Simulation summary

According to DFT (LDA), Sr2IrPtCN [F222] (remark: doubtful: the cell and its end members may not have kept one structure) has an energy of mixing from Sr2IrPtN2 and Sr2IrPtC2 in the Pmmm structure of -47.66 meV/atom.
At the SCAN+rVV10 level, Cu₂MgSiTe₄ [I4̄2m] (remark: doubtful) shows a mean electron effective mass of 0.32 electron masses.
At the MACE-MPA-0 (machine-learned potential) level, AgGaI₄ [I4̄] (remark: without LO-TO splitting) shows a highest zone-center phonon frequency of 200 cm⁻¹.
According to DFT-PBEsol, LiSTl [P3m1] has a bulk modulus of 17 GPa.
According to DFT-r2SCAN, Hf2MnVPt4 [Cmmm] has a formation energy of -0.89 eV per atom.
According to DFT-HSE06, ordered Sc₀.₅In₀.₂₅Al₀.₂₅N [P2/m] has a volume of 10.9 Å³ per atom.
At the PET-OMat-S (machine-learned potential) level, AlO₄V [F4̄3m] shows a volume of 21.8 Å³ per atom.
At the PET-MAD-S 1.6 (machine-learned potential) level, ordered Mg₁.₅Zn₀.₅Ag [P4/mmm] shows a formation energy of -0.18 eV per atom.
According to PET-OMAD-S (machine-learned potential), Ge₄MnTi₇ [C2/m] (+1.6% biaxial strain in the (001) plane) has an energy relative to the unstrained cell of 7.623 meV/atom and a mean in-plane stress, positive in tension of 4.902 GPa.
According to BEEF-vdW, NbRu₃Ta₂ [Cmmm] has a density of states within about 0.4 eV of the Fermi level of 1.010 states/eV per atom.
At the r2SCAN+D3(BJ) level, Br₂Cl₆I₃Sb [P1̄] shows a computed band gap of 1.36 eV.
According to MACE-MPA-0 (machine-learned potential), wurtzite OZn [P6₃mc] (+2.4% biaxial strain in the (10-10) plane) has a lowest optical phonon at the zone centre (negative if imaginary) of 92.69 cm⁻¹.
According to DFT (LDA), HfPtS₂ [R3̄m] has a density of states within about 0.2 eV of the Fermi level of 0.630 states/eV per atom and a mean Fermi velocity of 4.220 10⁵ m/s.
At the DFT-PBEsol level, CuTiZr [P4/nmm] shows a resistivity times mean free path, ρλ (in the basal plane) of 12.37 10⁻¹⁶ Ω m², a resistivity times mean free path, ρλ (along c) of 19.41 10⁻¹⁶ Ω m², a Poisson's ratio (Hill average) of 0.337, a longitudinal speed of sound in a polycrystal of 5.264 km/s, a transverse speed of sound in a polycrystal of 2.613 km/s and an elastic Debye temperature of 341.9 K.
At the PET-MAD-S 1.6 (machine-learned potential) level, In2Al2PBi3 [P3m1] (remark: without LO-TO splitting) shows a highest zone-center phonon frequency of 402 cm⁻¹.
According to DFT-HSE06, Ag₃Pd₃Sn₂ [P6̄m2] has a formation energy of -0.33 eV per atom.
According to M06-SX, BHN₂Sr₂ [R3̄m] (on the lattice of Ba2BN2H) has a computed band gap of 3.48 eV.
At the MS2 level, ClISe [P1] shows a computed smallest direct gap of 1.366 eV.
At the GW (G0W0 from HSE06) level, IrKS₂ [R3m] (+1.5% uniaxial strain along [0001]) shows a computed smallest direct gap of 2.582 eV.
At the r2SCAN+SOC level, gamma'-CMo [P6₃/mmc] (at 12 GPa) shows a volume of 10.1 Å³ per atom.
At the DFT-PBEsol level, CuSiNS [P63mc] shows a lowest optical phonon at the zone centre (negative if imaginary) of -157.3 cm⁻¹.
According to DFT-r2SCAN, Sr2AuAs [Fm-3m] has a lowest optical phonon at the zone centre (negative if imaginary) of 64.70 cm⁻¹, a mean lattice thermal conductivity at 300 K of 1.330 W/(m K) and a mean lattice thermal conductivity at 300 K with a single isotope of each element of 1.332 W/(m K).
At the PBEsol+DMFT level, Sc2Ti3N4 [P-3m1] shows a largest lasting moment of a d shell in the paramagnet of 0.136 μB, a largest instantaneous moment of a d shell of 1.496 μB and a mass enhancement of the quasiparticles of 1.159.
At the HSE06+D3(BJ) level, CuF₆O₂ [P1̄] (at 1 GPa) shows a largest spin moment on one atom of 0.313 μB.
According to DFT-HSE06, Ge9C [R3m] has a volume of 20.8 Å³ per atom.
At the DFT-r2SCAN level, Hg₂Mg₄SeTe₅ [P3m1] shows a density of 5.052 g/cm³, a mean distance to the nearest neighbour of 2.756 Å, a lattice constant a of 4.556 Å, a lattice constant c of 22.22 Å and a mean distance from the Mg site to its 4 nearest neighbours of 2.779 Å.
According to PET-OMat-S (machine-learned potential), GaIr₃Sc₂ [R3̄m] has a shear modulus (Hill average) of 73.95 GPa, a Young's modulus (Hill average) of 195.3 GPa, an elastic constant C11 of 307.9 GPa, an elastic constant C12 of 111.8 GPa, an elastic constant C13 of 119.1 GPa and an elastic constant C33 of 313.0 GPa.
At the DFT-PBEsol level, Cd₂Fe₃Si [R3̄m] (+2.4% biaxial strain in the (0001) plane) shows a net magnetic moment of 0.99 μB per atom.
According to r2SCAN+rVV10, Cs2PbClBr5 [I4mm] has a volume of 34.9 Å³ per atom.
According to DFT-HSE06, ordered Cs₀.₅K₀.₅MgSb₀.₂₅As₀.₇₅ [I4mm] (+0.75% biaxial strain in the (001) plane) has a computed band gap of 1.59 eV.
According to DFT-r2SCAN, ScLa [P-6m2] has a density of 4.970 g/cm³, a mean distance to the nearest neighbour of 3.480 Å, a lattice constant a of 3.552 Å, a lattice constant c of 5.623 Å and a mean distance from the Sc site to its 12 nearest neighbours of 3.516 Å.
According to r2SCAN+SOC, AuCsMgTe₂ [Cmme] has a volume of 36.3 Å³ per atom.